| Crystal | Symmetry | Case | Method | Remark | Result | lab value |
|---|---|---|---|---|---|---|
| HfAuSn | F-43m | - | DFT-PBEsol | without LO-TO splitting | highest phonon wavenumber at q = 0 (without LO–TO splitting) 148 cm⁻¹ | - |
| SnAlSr | P-6m2 | - | DFT (r2SCAN) | without LO-TO splitting | highest phonon wavenumber at q = 0 (without LO–TO splitting) 324 cm⁻¹ | - |
| CuKCl2 | R-3m | - | DFT (r2SCAN) | - | frequency of the lowest Γ-point optical mode (negative values denote imaginary frequencies) 88.24 cm⁻¹; mean clamped-ion dielectric constant 2.246; mean long-wavelength refractive index 1.499; refractive index difference ne − no 0.125 | - |
| CoGdGe3 | Fmm2 | - | v2-sregTM | - | magnetic moment per atom 1.38 Bohr magnetons per atom | - |
| Cu3In | P-6m2 | - | MACE-MPA-0 (machine-learned potential) | - | average volume per atom 15.4 Å³/atom | - |
| Zn2SnCdTe4 | I-4 | +1.5% uniaxial deformation along [001] | r2SCANh | - | calculated min. direct gap 1.889 eV; strain energy per atom 0.437 meV/atom; σ_uniaxial (tensile > 0) 0.279 GPa | - |
| Al3Ga2As5 | Imm2 | - | PET-OMAD-S (machine-learned potential) | - | Debye characteristic temperature from elastic data 339.4 K | - |
| Ag3Au | I4/mmm | (001) in-plane biaxial strain of -2% | hybrid DFT (HSE06) | - | average volume per atom 17.4 Å³/atom | - |
| LuAsSSe3 | P1 | - | DFT-PBEsol | - | Hill-averaged shear modulus GH 21.96 GPa; polycrystalline Young's modulus (Hill) 55.16 GPa; Voigt-Reuss-Hill Poisson ratio ν_VRH 0.256; polycrystalline longitudinal sound velocity 3.263 km s⁻¹; aggregate shear-wave velocity VS 1.868 km s⁻¹; Debye characteristic temperature from elastic data 217.8 K | - |
| NiScC2 | Amm2 | same cell size and shape as LaNiC2 | vdW-DF-C09 | - | average DOS within approximately ±0.2 eV of the Fermi level 0.405 states/eV per atom; ⟨vF⟩ 3.067 10⁵ m/s | - |
| Ga2S2Se | Cc | - | hybrid DFT (HSE06) | - | a-axis length 11.45 angstrom; b lattice parameter 6.683 angstrom; cell length c 7.227 angstrom; crystallographic density Dx 3.968 g/cm^3; β angle of the conventional unit cell 121.2 deg; longest Ga bond length in the first coordination shell 2.457 angstrom | - |
| MgZnTe2 | P-4m2 | +2.4% uniaxial strain along [001], other dimensions held | hybrid DFT (HSE06) | - | calculated electronic band gap 2.38 eV | - |
| ScYGe2O7 | C2 | (001) in-plane biaxial strain of -0.8% | DFT-PBEsol | - | frequency of the lowest Γ-point optical mode (negative values denote imaginary frequencies) 69.54 cm⁻¹ | - |
| InSeF | C2/m | - | SevenNet-l3i5+D3(BJ) (machine-learned potential) | - | frequency of the lowest Γ-point optical mode (negative values denote imaginary frequencies) 40.51 cm⁻¹ | - |
| ScClI2 | C2/m | - | DD-RSH-CAM | - | calculated electronic band gap 4.47 eV | - |
| As2S3 | Pnma | - | r2SCAN+D3(BJ) | - | calculated electronic band gap 1.34 eV | As2S3 (amorphous): optical gap 2.4 eV (optical absorption and photoconductivity) |
| CdMgZnTe3 | Cc | - | DFT (r2SCAN) | - | harmonic average of the effective mass of holes over crystal directions 0.298 m_0; maximum zone-centre phonon frequency ω_max of the modelled cell 258.7 cm⁻¹; mixing enthalpy with respect to Cc CdZn2Te3 and Cc CdMg2Te3 5.324 meV/atom | - |
| InCu5 | C2/m | (001) in-plane biaxial strain of +3% | hybrid DFT (HSE06) | - | average DOS within approximately ±0.2 eV of the Fermi level 0.247 states/eV per atom; strain energy per atom 13.86 meV/atom; ⟨σ∥⟩ (tension positive) 5.100 GPa | - |
| MnSr2O2Cl2 | I4/mmm | -1.6% uniaxial deformation along [001] | DFT (LDA) | - | calculated electronic band gap 0.00 eV | - |
| Cu4Sc4O4SSe3 | P4mm | - | DFT-PBEsol | - | crystallographic density Dx 5.663 g/cm^3; mean distance to the closest neighbouring atom 2.243 angstrom; a-axis length 5.151 angstrom; cell length c 8.475 angstrom; mean Sc-site bond distance (CN = 4) 2.081 angstrom | - |
| V5TiSb2 | P-4m2 | - | MACE-MPA-0 (machine-learned potential) | - | Hill-averaged shear modulus GH 65.28 GPa; polycrystalline Young's modulus (Hill) 171.5 GPa; elastic stiffness constant C11 289.2 GPa; elastic stiffness constant C12 100.6 GPa; elastic stiffness constant C13 90.06 GPa; elastic stiffness constant C33 245.7 GPa | - |
| Ta3TeS | Cmcm | - | DFT (LDA) | doubtful: it includes the strain energy of another functional's geometry | enthalpy of formation -0.53 eV per atom | - |
| MgAgIn | F-43m | - | LAK | - | average volume per atom 24.6 Å³/atom | - |
| LaKO2 | P6_3/mmc | - | MACE-MPA-0 (machine-learned potential) | - | enthalpy of formation -2.79 eV per atom | - |